Computed values

Formula  Symmetry  System  Theory  Remark  Ba 3d core-level shift with respect to Ba_Hf in the -2 charge state [eV]
monoclinic hafnium(IV) oxide  P2_1/c  complex formed by hafnium-site barium and oxygen-site fluorine, charge -3, on the O site with 3 Hf at 2.04 to 2.14 Å, atom: Ba with 8 O at 2.37 to 3.33 Å and 1 F at 2.51 Å, part of the defect  PBEsol ΔSCF on r²SCAN geometries  such values missed their lab check, which had only other elements  0.10